- adsorbed layer of NH3 on Al-terminated NiAl(100), slab cell with a surface area of 1.0 nm²: harmonic free energies on RPBE//rev-vdW-DF2 (remark: not checked against measurements; rough, and ignores reactions) equilibrium coverage (200 °C, under 10 Pa of NH3) 0.0 per nm², equilibrium coverage (300 °C, under 10 Pa of NH3) 0.0 per nm², equilibrium coverage (400 °C, under 10 Pa of NH3) 0.0 per nm²
- m-hafnia, Hf-site Pd (PdHf), charge +2, spin 1, about C1 symmetry, nucleus: Hf with 7 O at 2.02 to 2.28 Å, 4.11 Å from the atom with the most spin: PBEsol on HSE06 geometries (remark: hardly checked against measurements for such a metal; the isotropic part lacks core polarization) isotropic ¹⁷⁷Hf hyperfine coupling a -7.26 MHz, axial ¹⁷⁷Hf hyperfine coupling b (A∥ = a + 2b) -0.22 MHz
- Co solute atom at the Σ3 (112) symmetric tilt grain boundary about [1-10] in fcc Rh, 0.71 nm² per solute atom: PBEsol (remark: only its sign in r2SCAN was checked against measurements) Rice-Wang change in the work of separation per solute atom (negative if embrittling) (solute at its most stable site on either fracture surface) -0.04 eV
- Si on Ga's site with added H near the interface of pseudomorphic Al0.25Ga0.75N on GaN(0001), 3.6 Å deep in GaN, interface 1, Ga-face (0001) GaN/Al0.25Ga0.75N: TASK (remark: one site in one model; shallow levels aren't counted; the passivant doesn't stay bonded at the defect) stable charge with the Fermi level at the VBM of GaN 2 e, stable charge with the Fermi level at the CBM of GaN 0.00 e
- SiO2(101) (α-cristobalite, single SiOH: 4.9 nm⁻²), C atom (in C10H10Y; bonded to H, 2 C and Y; one of 10 alike) of the adsorbed product of the step O-H* + YCp3 → O-Y(C5H5)2* + CpH, surface concentration Γ = 0.61 nm⁻²: r²SCAN ΔSCF on r²SCAN+rVV10 geometries (remark: its lab check passed, but had no case like this; the product may have lower forms) core-level C 1s binding energy (from the vacuum level of the adsorbate-free surface, calibrated to one measured line) 289.33 eV
- dissociation of adsorbed MoCl5 into adsorbed MoCl4 and Cl on CO-precovered Mo(321) (7.2 CO per nm²), slab cell with a surface area of 1.11 nm²: harmonic transition-state theory on RPBE//rev-vdW-DF2 (remark: the layer rearranges into a higher form than its reference, and a lower one may exist; it may split as it lands; may be too fast, as any rise to the separated fragments isn't counted) log10 of the forward rate constant in s⁻¹ (200 °C) 9.6, log10 of the forward rate constant in s⁻¹ (300 °C) 10.1, log10 of the forward rate constant in s⁻¹ (400 °C) 10.5
- amorphous Ga-Zn mixed oxide with a molar Ga-to-Zn ratio of 2:1, Ga atom (with a share of the trapped electrons; neighbours O at 1.85, 2.00 and 2.00 Å; nearest metal Ga at 2.47 Å; 1.76 Å from the defect) at an O vacancy with one H 3.5 Å away (charge -1; as H on metal; the missing O was bonded to 2 Ga and 1 Zn; the metals nearest to the vacant site are Ga at 1.3 Å, Ga at 1.8 Å, Zn at 2.1 Å, Ga at 3.2 Å and Ga at 3.5 Å): HSE06 ΔSCF on r²SCAN geometries (remark: not checked against measurements; a learned potential made the glass; metals trap two of the electrons; without the cell's charged background, about 0.2 eV higher per unit of positive charge) core-level Ga 2p binding-energy shift (relative to its element's mean in the defect-free film) -0.44 eV
- amorphous In-Ga mixed oxide with a molar In-to-Ga ratio of 2:1, O atom (bonded to 2 In and 1 Ga at 1.95 to 2.13 Å), melt-quench model no. 7, without defects: r²SCAN (remark: such values missed their lab check; a learned potential made the glass) quadrupole coupling C_Q of ¹⁷O 4.64 MHz, field-gradient asymmetry η 0.65
- reaction of gaseous Mo(PF3)6 with 2 SiH3N(CH3)2(g) to give solid MoSi2, 6 PF3(g), 2 CH3NCH2(g) and 4 H2(g): ωB97M(2) with measured sublimation enthalpies and rev-vdW-DF2's formation energy of the solid (remark: the same calculation in ωB97M-V missed its lab check) reaction enthalpy at 298 K 4.05 eV
- amorphous phase of In-Ga-Zn-O with 1:1:4 cation stoichiometry, In atom (bonded to 5 O; 2.90 Å from the defect) at interstitial H (charge -1; as H on metal; nearest metals Zn at 1.6 Å, Zn at 1.7 Å, In at 2.9 Å, In at 2.9 Å and Zn at 3.0 Å): r²SCAN (remark: not checked against measurements; a learned potential made the glass; usually not the lowest form at this charge; without the cell's charged background, about 0.2 eV higher per unit of positive charge; with the core hole its sign may differ) initial-state In 1s binding-energy shift (relative to its element's mean in the defect-free film) -0.12 eV, initial-state In 1s binding-energy shift (relative to the same atom without the defect) 0.09 eV
- amorphous Si2N2O with NH2, OH and NH surface densities of 1.7, 3.4 and 3.4 nm⁻², respectively, etch step (*N)(*O)2SiF + HF(g) → (*N)(*O)SiF2 + *OH (HF breaking the Si-O back bond, with a neighbouring group of the surface as the proton's relay), Si with F at 1.59 Å, O at 1.62 and 1.62 Å and N at 1.70 Å in the initial state, 1.62 Å bond ruptured, 1.18 nm² per cell: HSE06-D3(BJ)//r²SCAN+rVV10 (remark: its edge-sharing tetrahedra may be unusually reactive; one patch of a glass that a learned potential made; one site of one small amorphous model; the surface is metastable, as it has a lower form) theoretical gap of the thin slab with its surface states (with the products adsorbed) 5.28 eV
- Si3Ge (P-4m2) doped with indium to 3.8×10²⁰ cm⁻³ (3.12% of the germanium sites), ordered alloy host at its undoped r2SCAN lattice constants, with a periodic neutral impurity array: r²SCAN (remark: not checked against measurements) change from spin-orbit coupling in the Fermi level's depth in the band (undoped host with as many holes in rigid bands) 0.036 eV
- initially clean Si(100)-p(2×2) with buckled dimers after adsorption of 6.8 I atoms per nm², removal of one surface atom as SiI(g), 1.18 nm² slab cell: rev-vdW-DF2//r²SCAN+rVV10 (remark: not checked against measurements; an upper bound) removal energy (at the easiest site found, with any ligands taken from the surface) 5.06 eV
- clean Ir(111), band of the rock of CH3 bonded to Si (the highest in wavenumber of 3 such; 3 modes per cell) at the reacting site before the step SiMe3* → SiMe2* + Me* (earlier: SiMe3(NMe2) dissociates at its bond to NMe2), 1.0 nm² per periodic cell: rev-vdW-DF2 (remark: such values missed their lab check in r2SCAN+rVV10) harmonic wavenumber (intensity-weighted mean) 805 cm-1
- wurtzite gallium nitride, Ga-site Cd paired with interstitial Li (Cd_Ga–Li_i), charge +1, spin 1/2, about Cs symmetry, nucleus: Ga with 4 N at 1.94 to 1.95 Å, 3.49 Å from the atom with the most spin: HSE06 (remark: the isotropic part lacks core polarization) principal ⁶⁹Ga hyperfine value (smallest in size) -20.1 MHz, principal ⁶⁹Ga hyperfine value (middle in size) -21.4 MHz, principal ⁶⁹Ga hyperfine value (largest in size) -21.4 MHz
- amorphous In-Ga mixed oxide with a molar In-to-Ga ratio of 1:1, O atom (bonded to 3 In and 1 Ga; 3.54 Å from the defect) at an O vacancy (charge +2; the missing O was bonded to 1 In and 2 Ga; nearest metals Ga at 1.8 Å, Ga at 2.3 Å, In at 2.5 Å, In at 3.1 Å and In at 3.4 Å): r²SCAN (remark: not checked against measurements; a learned potential made the glass; without the cell's charged background, about 0.2 eV higher per unit of positive charge; with the core hole its sign may differ) initial-state O 1s binding-energy shift (relative to its element's mean in the defect-free film) -0.23 eV, initial-state O 1s binding-energy shift (relative to the same atom without the defect) -0.06 eV